Simulation summary

Q: What does PET-MAD, on structures that it relaxed and DFT didn't give for the (101) tetragonal ZrTi₂Ga₄ surface (I4/mmm) (remark: on (101), next to Ga, Ti and Zr)?
A: The MLIP energy of adjacent coadsorbed N₂ fragments (MLIP-relaxed structures) is -2.19 eV.